Simulation summary

According to HSE06, a Li atom occupying a Mg lattice site in periclase (magnesium monoxide) (charge 0, spin 1/2, about C4v symmetry, nucleus: O with 5 Mg at 2.06 to 2.09 Å and 1 Li at 2.15 Å, 3.0 Å from the atom with the most spin, mean of 4 alike) (remark: HSE06, which gave the structure, may spread the hole too far) has an isotropic ¹⁷O hyperfine coupling a of -3.20 MHz, an axial ¹⁷O hyperfine coupling b (A∥ = a + 2b) of -7.01 MHz, a quadrupole coupling eQVzz/h of ¹⁷O of -0.84 MHz, a field-gradient asymmetry η of 0.26, a net spin on the atom (in its Voronoi cell) of 0.041 electrons and a net s spin on the atom (in its PAW sphere) of 0.001 electrons.
According to r2SCAN, Sb-doped rutile GeO$_2$ (P42/mnm) with 6.25% of the Ge sites substituted (2.2×10²¹ cm⁻³) (periodic array of neutral dopants, at the undoped r2SCAN lattice, site symmetry mmm) (remark: not checked against measurements) has a mean nearest-neighbor distance of Sb of 1.966 Å, a shortest nearest-neighbor distance of Sb of 1.963 Å, a longest nearest-neighbor distance of Sb of 1.971 Å, a displacement of Sb from the lattice site of 0.00 Å and a mean nearest-neighbor distance of the replaced atom in the undoped host of 1.888 Å.
According to ωB97M-V/C-PCM//B3LYP-D4, the aqueous oxidation of the Si-C bond of Si(OSiH3)2(OH)-CH3 (a cluster model of a low-k organosilicate) by HO2⁻ (3 further explicit waters, etchant at 1 mol/L, multistep oxidation) (remark: this method missed its lab check; probably too high, as this functional overestimates saddles with a long O-O bond) has a Gibbs energy of the second transition state relative to the separated reactants (C-O forms, Si-C breaks, O-O breaks and H transfer, 25 °C) of 115.6 kJ/mol.
At the r2SCAN ΔSCF on r2SCAN+rVV10 geometries level, an Al atom (in a molecule with no bond to the surface; bonded to 3 H and N) of intact adsorbed AlH3(NMe3) on α-cristobalite SiO$_2$(101) surface with 4.9 single silanol groups per nm² (at a coverage of 0.61/nm²) (remark: its lab check passed, but had no case like this; its calibration, in a metal, may not carry over) shows a core-level Al 2p3/2 binding energy (from the vacuum level of the adsorbate-free surface, calibrated to one measured line) of 79.32 eV.
At the PBE0-D3(BJ)/SMD//B3LYP-D4 level, F⁻-induced Si–N bond scission in Si(OH)$_3$-NHSiH$_3$ (a cluster representing silicon nitride) in water (plus 4 explicit H2O, etchant conc. 1 M, proceeding associatively) (remark: this method missed its lab check; in ωB97M-V/SMD it lies below a neighboring minimum, so is no barrier from that side) shows a Gibbs energy of the third transition state relative to the separated reactants (H transfer, 25 °C) of 46.4 kJ/mol and a Gibbs energy of the fourth transition state relative to the separated reactants (Si-N breaks, 25 °C) of 33.4 kJ/mol.
At the HSE06 on r2SCAN geometries level, a Zn atom (bonded to 4 O; 2.90 Å from the defect) at interstitial H (charge +1; as a hydroxyl; nearest metals Zn at 2.4 Å, Zn at 2.4 Å, Zn at 2.5 Å, Zn at 2.6 Å and Zn at 2.8 Å) in Ga-Zn-O in the amorphous phase (Ga:Zn at. ratio 1:5) (remark: such values missed their lab check; a learned potential made the glass; includes a lasting rearrangement of the glass) shows a quadrupole coupling C_Q of ⁶⁷Zn of 16.8 MHz.
At the rev-vdW-DF2//r2SCAN+rVV10 level, the etch step (*N)Si(OH)3 + H2O(g) → *NH + Si(OH)4(g) (H2O breaking the last Si-N back bond, with a neighbouring group of the surface as the proton's relay; once the site has reacted with 2 H2O) on β-Si$_3$N$_4$(0001) surface with 6.0 NH$_2$ groups and 6.0 NH groups per nm² (simulation cell of 1.50 nm²) (remark: r2SCAN+rVV10 missed its lab check on barriers; a lower path may exist) shows an activation barrier (from the adsorbed state) of 1.78 eV, a transition-state energy (relative to the separated reactants) of 1.17 eV and a reverse barrier (from the adsorbed products) of 2.27 eV.
According to DD-PBE0 on HSE06 geometries, a S atom occupying an O lattice site paired with a S atom occupying an O lattice site in monoclinic hafnium(IV) oxide (P2$_1$/c, #14) (charge -1, spin 1/2, on the O site with 3 Hf at a mean 2.08 Å and the O site with 3 Hf at a mean 2.08 Å, about C1 symmetry, nucleus: Hf with 7 O at 2.04 to 2.20 Å, 4.02 Å from the atom with the most spin) (remark: hardly checked against measurements for such a metal; the orbital term is left out, and may be large; the isotropic part lacks core polarization) has an isotropic ¹⁷⁷Hf hyperfine coupling a of 33.6 MHz and an axial ¹⁷⁷Hf hyperfine coupling b (A∥ = a + 2b) of -0.85 MHz.
According to optB88-vdW on rev-vdW-DF2 geometries, an ordered monolayer of the amine C4H11N (R-NH2 → RNH2*, R = butyl) on bare rutile TiO2(110) (5.23 molecules per nm², 2 per cell) (remark: not checked against measurements; sensitive to the slab's thickness; not every molecule is bonded to the surface) has a reaction energy per molecule (from the uncoated surface and the gas, negative if favourable) of -1.42 eV.
According to DLPNO-CCSD(T)/CBS//B3LYP-D4 plus ωB97M-V/SMD solvation, H$_2$F$_3$⁻-induced rupture of the Si–O linkage of Si(OH)F$_2$-OH in aqueous medium (plus 3 explicit H2O, etchant conc. 1 M, proceeding associatively) (remark: this method missed its lab check) has a Gibbs energy of the product complex relative to the separated reactants (25 °C) of -61.9 kJ/mol.
According to r2SCAN ΔSCF on r2SCAN+rVV10 geometries, a surface Ta atom (bonded to 5 N, and to C of the adsorbate; 0.6 Å below the adsorbate-free surface's top heavy atom; one of 2 alike) beside reacted CF2 (split into C (on N and Ta) and 2 × F (on Ta)) on clean (100) facet of the cubic polymorph of TaN (distorted structure) (at a coverage of 0.65/nm²) (remark: its lab check passed, but had no case like this; the thin slab distorts; the surface is metastable, as it has a lower form; the slab is probably too thin, so it may be 0.4 eV off; other products may be lower) has a core-level Ta 4f7/2 binding-energy shift (relative to the substrate's own line) of 0.03 eV, an initial-state part of the Ta 4f7/2 shift (relative to the substrate's own line) of -0.14 eV and a final-state (screening) part of the Ta 4f7/2 shift (relative to the substrate's own line) of 0.17 eV.
According to optB88-vdW//rev-vdW-DF2, the reaction Ni(iPr-dad)2* → Ni(iPr-dad)* + iPr-dad* on Ni/Si-terminated NiSi(111) precovered with 3.9 Cl per nm² (1.54 nm² cell, iPr-dad: 1,4-diisopropyl-1,4-diazabutadiene) (remark: the same calculation in rev-vdW-DF2 missed its lab check on clean surfaces' barriers; includes a transfer of charge that depends on the cell, and is probably overstated; the search may have missed a lower arrangement of the layer) has an activation barrier from the adsorbed reactant of 1.68 eV.
At the r2SCAN+rVV10 level, a C atom (in C8H13Pt; bonded to H and 2 C, and to 2 Ta of the surface) of reacted Pt(MeCp)Me3 (split into C8H13Pt (on Ta) and CH3 (on Ta)) on clean Ta(110) surface (at a coverage of 0.81/nm²) (remark: other products may be lower) shows a bond length C-H of 1.14 Å, a shortest bond length C-C of 1.48 Å, a longest bond length C-C of 1.54 Å, a shortest bond length C-Ta (to the surface) of 2.28 Å, a longest bond length C-Ta (to the surface) of 2.44 Å and a height above the adsorbate-free surface's top heavy atom of 1.9 Å.
According to r2SCAN+rVV10, a surface Ir atom (bonded to 9 Ir, and to C of the adsorbate; 0.1 Å above the adsorbate-free surface's top heavy atom; one of 2 alike) beside intact adsorbed CoCp2 on clean Ir(111) surface (at a coverage of 0.98/nm²) (remark: partly dissociated, with a bond stretched by over 18%; may be in another magnetic state) has a shortest bond length Ir-Ir of 2.70 Å, a longest bond length Ir-Ir of 2.79 Å and a bond length Ir-C (to the adsorbate) of 2.14 Å.
According to RPBE//rev-vdW-DF2, Rh(CH$_2$CHCH$_2$)(CO)* on Al/Rh-terminated RhAl(110) precovered with 4.0 Al(CH$_3$)/nm² (in-plane cell area 1.01 nm²) (remark: the same calculation in rev-vdW-DF2 missed its lab check on clean surfaces) has a formation energy (against Rh(s), CH4(g), H2O(g) and H2(g)) of 4.91 eV and a change in adsorption energy from the clean surface (positive if weaker) of 0.38 eV.
According to r2SCAN, an O atom (bonded to 1 In and 2 Ga; 3.88 Å from the defect) at an O vacancy holding one H (charge -1; as H on metal; the missing O was bonded to 1 In and 2 Ga; nearest metals Ga at 1.7 Å, In at 1.8 Å, Ga at 2.2 Å, Ga at 3.2 Å and Ga at 3.3 Å) in In-Ga-O in the amorphous phase (In:Ga at. ratio 1:5) (remark: not checked against measurements; a learned potential made the glass; metals trap two of the electrons, and in HSE06 such forms are almost never as stable as charge +1; without the cell's charged background, about 0.2 eV higher per unit of positive charge; with the core hole its sign may differ) has an initial-state O 1s binding-energy shift (relative to its element's mean in the defect-free film) of 0.12 eV and an initial-state O 1s binding-energy shift (relative to the same atom without the defect) of -0.01 eV.
At the PBEsol level, randomly placed La atoms on Si sites in lanthanum disilicide (LaSi$_2$) (I4$_1$/amd, #141) (Si-site fraction 9%, overall site fraction 6.2/100) (remark: from only two cells; the lattice partly rebuilt itself on relaxing; a cell changed shape, which a film might not allow) shows a shortest distance from La to the nearest La of 2.85 Å, a shortest distance from La to the nearest Si of 2.75 Å and a shortest distance from Si to the nearest Si of 2.28 Å.
At the HSE06 on r2SCAN geometries level, a Zn atom (bonded to 4 O; 3.52 Å from the defect) (the lower in coupling of 2 such) at interstitial H (charge -1; as a hydroxyl; nearest metals Zn at 2.2 Å, Zn at 2.4 Å, Zn at 2.5 Å, Zn at 2.5 Å and Zn at 2.6 Å) in In-Zn-O in the amorphous phase (In:Zn at. ratio 1:3) (remark: such values missed their lab check; a learned potential made the glass; it may ionize in a larger cell; metals trap two of the electrons, and in HSE06 such forms are almost never as stable as charge +1) shows a quadrupole coupling C_Q of ⁶⁷Zn of -27.1 MHz.
According to LAK on r2SCAN geometries, an O atom (bonded to 1 In and 3 Ga; 3.71 Å from the defect) at interstitial H (charge -1; as H on metal; nearest metals Ga at 1.5 Å, Ga at 2.5 Å, Ga at 3.0 Å, Ga at 3.1 Å and Ga at 3.3 Å) in In-Ga-O in the amorphous phase (In:Ga at. ratio 1:2) (remark: such values missed their lab check; a learned potential made the glass; usually not the lowest form at this charge) has a quadrupole coupling C_Q of ¹⁷O of 1.30 MHz.
According to harmonic transition-state theory on RPBE//rev-vdW-DF2, H$_2$O* dissociation to OH* + H* on (CH$_3$)$_3$CN/Mo(110) with 2.9 (CH$_3$)$_3$CN species/nm² (in-plane cell area 1.75 nm²) (remark: any barrier to entering the layer is left out) has a log10 of the reaction probability per collision from the gas (300 °C, if the layer doesn't block it) of -6.2.
At the DD-PBE0 on HSE06 geometries level, a Cu atom occupying a Hf lattice site in zircon-type hafnium(IV) silicate (Q = 0, S = 3/2, point group ~Cs) (remark: a lower, rearranged state exists; the ground state is unsure) shows a net spin on all the Cu atoms of 1.10 electrons, a net spin on all the Hf atoms of -0.01 electrons, a net spin on all the O atoms of 1.92 electrons and a net spin on all the Si atoms of -0.01 electrons.
According to r2SCAN ΔSCF on r2SCAN+rVV10 geometries, a Si atom (in C3H9Si; bonded to 3 C, and to O of the surface) of reacted SiMe3Cl (split into C3H10OSi (with OH from the slab, with no bond to the surface) and Cl (on Zn)) on hydroxylated wurtzite ZnO(10$\bar{1}$0) with 3.0 terminal OH, 3.0 bridging OH and 3.0 H$_2$O per nm² (at a coverage of 0.75/nm²) (remark: not checked against measurements; other products may be lower) has a core-level Si 2p3/2 binding-energy shift (relative to Si bonded to 3 C and Cl in gaseous SiMe3Cl) of -1.21 eV, an initial-state part of the Si 2p3/2 shift (relative to Si bonded to 3 C and Cl in gaseous SiMe3Cl) of -0.48 eV and a final-state (screening) part of the Si 2p3/2 shift (relative to Si bonded to 3 C and Cl in gaseous SiMe3Cl) of -0.73 eV.
According to r2SCAN, a Zn atom (bonded to 4 O; 2.95 Å from the defect) at an O vacancy with one H 2.4 Å away (charge -1; as H on metal; the missing O was bonded to 1 In, 1 Ga and 2 Zn; the metals nearest to the vacant site are Zn at 1.5 Å, Zn at 1.6 Å, In at 2.0 Å, Ga at 3.0 Å and Ga at 3.6 Å) in amorphous oxide with a metal composition of In:Ga:Zn = 1:1:2 (remark: not checked against measurements; a learned potential made the glass; it may ionize in a larger cell; metals trap two of the electrons, and in HSE06 such forms are almost never as stable as charge +1; includes a lasting rearrangement of the glass; without the cell's charged background, about 0.2 eV higher per unit of positive charge; with the core hole its sign may differ) has an initial-state Zn 1s binding-energy shift (relative to its element's mean in the defect-free film) of -0.51 eV and an initial-state Zn 1s binding-energy shift (relative to the same atom without the defect) of 0.02 eV.
At the r2SCAN level, a Hf atom occupying an Al lattice site paired with a vacancy on the Al sublattice in theta-aluminum(III) oxide (C2/m, #12) (most stable geometry for each charge state) (remark: its two charges lie on unlike sites or axes; not checked against measurements) shows a transition level above valence band (-1/-2) of 1.20 eV, a pressure coefficient of the transition level's height above the valence band (-1/-2) of -17 meV/GPa and a pressure coefficient of the transition level's depth below the conduction band (-1/-2) of 62 meV/GPa.
According to PBEsol, La,Cl-codoped polar orthorhombic Hf$_{0.5}$Zr$_{0.5}$O$_2$ (Pca2₁) with La on 6.25% of cation sites and Cl on 3.12% of anion sites (cell and ions relaxed to zero stress, single Hf$_{15}$Zr$_{15}$La$_2$O$_{62}$Cl$_2$ SQS cell, single-domain state, 1 along the long axis, 3 along P measured from the fluorite phase) (remark: not checked against measurements) has a piezoelectric constant d33 of -2.7 pm/V, a piezoelectric constant d31 of -2.4 pm/V, a piezoelectric constant d32 of -3.1 pm/V, a piezoelectric constant d15 of -2.7 pm/V, a piezoelectric constant d24 of 8.9 pm/V and a piezoelectric constant d33,f of a clamped film (along c) of -4.51 pm/V.
At the ωB97M-V//ωB97X-D3(BJ) level, the reactant complex of the gas-phase protolysis Ni(EtCp)2 + HCOOH → Ni(EtCp)(HCOO) + EtCpH (triplet; EtCpH: 1-ethylcyclopentadiene) (remark: not checked against measurements) shows an enthalpy at 298 K relative to the separated reactants of -26.6 kJ/mol.
At the r2SCAN-D4/SMD//B3LYP-D4 level, F⁻-mediated splitting of GeH(SiH$_3$)$_2$-OH (SiGe model cluster) at its Ge–O bond under aqueous conditions (plus 3 explicit H2O, etchant conc. 1 M, proceeding associatively) (remark: this method missed its lab check; rough, as its top isn't a saddle) shows a Gibbs energy barrier at 25 °C (largest rise from the reactants or any minimum reached first) of 82.6 kJ/mol and a log10 of the Eyring rate per bond in s⁻¹ (25 °C, 1 mol/L of etchant) of -1.7.
According to transition-state theory with Eckart tunneling on CCSD(T)//ωB97X-D3(BJ), the metathesis reaction SiHCl$_3$ + BBr$_3$ → SiHBrCl$_2$ + BBr$_2$Cl in the gas phase (remark: not checked against measurements; its basis overbinds saddles with such heavy atoms, so the barrier is probably too low) has a log10 of the rate constant in cm³ molecule⁻¹ s⁻¹ (100 °C, high-pressure limit) of -32.9, a log10 of the rate constant in cm³ molecule⁻¹ s⁻¹ (200 °C, high-pressure limit) of -29.2, a log10 of the rate constant in cm³ molecule⁻¹ s⁻¹ (300 °C, high-pressure limit) of -26.7 and a log10 of the rate constant in cm³ molecule⁻¹ s⁻¹ (400 °C, high-pressure limit) of -24.9.
According to r2SCAN+rVV10, the reaction GeH3SiH3(g) → GeH2SiH3* + H* (dissociative adsorption) at facing atoms of two dimer rows (bare Si and bare Si) on bare Si(001) slab with 2×1 surface periodicity (in-plane supercell area of 2.36 nm²) (remark: its k-points omit Γ, so the gap may be too wide) has a computed gap of the thin slab with its surface states (before the step) of 0.58 eV.
At the RPBE level, O diffusion along the coincidence-site-lattice interface between Mo(110) and N-terminated TiN(111) (14:13 surface unit cells, twist angle 0.8°, in-plane strain in TiN of 0.2% and -2.7%) (remark: the same calculation in r2SCAN missed its lab check; an idealized interface; the path in the bulk is nearly flat, and its top is unsure) shows an activation energy in the easiest direction minus the bulk's of 1.50 eV and an activation energy in the easiest direction minus the bulk's, plus the segregation energy of -0.30 eV.
At the TASK level, an N vacancy–O complex in the interface region of SiO$_2$ on Si$_3$N$_4$ (z = 0.7 Å into amorphous Si$_3$N$_4$, with z = 0 at interface 1) (remark: one site in one model; the same calculation in HSE06 missed its lab check) shows a transition level above valence band of amorphous Si3N4 (+1/-1) of 2.86 eV.
According to CCSD(T)//ωB97X-D3(BJ), the gas-phase ion-pair formation e⁻ + Ni(CO)3(OH2) → Ni(CO)2(OH2)⁻ (as loosely held pieces) + CO⁺ + e⁻ (remark: not checked against measurements; some of this molecule's thresholds have a large triples correction; spin-contaminated) has a thermochemical threshold energy at 0 K of 15.00 eV.